crystal & system & theory & remark & result \\
\hline
chlorinated (-111) surface of monoclinic HfO$_2$ with terminal and bridging Cl coverages of 2.3 and 6.9 nm⁻², respectively & bis(ethylbenzene)molybdenum adsorbed, lateral cell area 1.31 nm², under 10 Pa of gas & transition-state theory on optB88-vdW//r2SCAN+rVV10 & not checked against measurements; an electron probably moves on adsorption; includes the strain of a crowded layer & log10(θ) at adsorption-desorption equilibrium for the intact molecule, 250 °C, reactions ignored -3.3 \\
bare Ru(10-10) surface & reaction Hf(NMe2)4 → C8H23HfN4* + H* (by C-H scission; Hf(NMe2)4 = tetrakis(dimethylamido)hafnium) at a full inhibitor layer of (dimethylamino)trimethylsilane (bound by SiMe3(NMe2) → SiC5H14N* + ½ H2; 2.2 per nm²), less one molecule per cell,, 0.92 nm² supercell & rev-vdW-DF2//r2SCAN+rVV10 & not checked against measurements; crowded by its periodic images; its electronic state is in doubt; r2SCAN+rVV10's magnetism here may be an artefact & activation energy from the adsorbed state 0.47 eV \\
TiN (100), bare & reaction MoCl5 → MoCl4* + Cl* at a full inhibitor layer of butanoic acid (bound by nPrCOOH → C4H7O2* + ½ H2; 5.6 per nm²), 1.78 nm² supercell & rev-vdW-DF2//r2SCAN+rVV10 & not checked against measurements; an unconfirmed saddle; the adsorbed precursor is ionized, so this holds only at about one per cell & activation energy from the adsorbed state 2.36 eV \\
bare W(110) surface & reaction [C2H5O]* + HfI4 → I* + [C2H5O]HfI3 at a full inhibitor layer of ethanol (bound by EtOH → C2H5O* + ½ H2; 6.7 per nm²), less one molecule per cell,, lateral cell area 1.48 nm², under 10 Pa of gas & transition-state theory on rev-vdW-DF2//r2SCAN+rVV10 & not checked against measurements; from a constrained structure, not a true saddle; the reference layer relaxed to a lower form; the separated products may be too high; the top may be a constrained point on the way into the layer; with estimated vibrations & log10(net TOF / s⁻¹) at 250 °C, without competing reactions -16.9; log10(net TOF / s⁻¹) at 350 °C, without competing reactions -14.5 \\
a-SiO$_2$ with a surface OH coverage of 4.1 per nm² & reaction O-[C3H9Si]* + ZrCp(NMe2)3 → O-Zr(C5H5)(NMe2)2* + [C3H9Si]NMe2 (ZrCp(NMe2)3 = (cyclopentadienyl)tris(dimethylamido)zirconium) at a full inhibitor layer of (dimethylamino)trimethylsilane (bound by SiMe3(NMe2) + H* → SiC3H9* + C2H7N; 2.8 per nm²), less one molecule per cell,, 1.45 nm² supercell & r2SCAN+rVV10 & not checked against measurements; a spectator ligand has slipped on or left its metal; one patch of a glass that a learned potential made; the slab has a lower form & reaction energy before product desorption, relative to the separated reactants 0.07 eV \\
bare Cu(111) surface & reaction Ru(dmpd)2 → C14H21Ru* + H* (by C-H scission; Ru(dmpd)2 = bis(2,4-dimethylpentadienyl)ruthenium) at a full inhibitor layer of aniline (bound by aniline → C6H6N* + ½ H2; 5.4 per nm²), less one molecule per cell,, lateral cell area 1.48 nm², under 10 Pa of gas & transition-state theory on r2SCAN+rVV10 & not checked against measurements; a product has no bond to the surface, and might desorb; with estimated vibrations & base-10 logarithm of the reverse rate coefficient in s⁻¹ at 250 °C -5.5 \\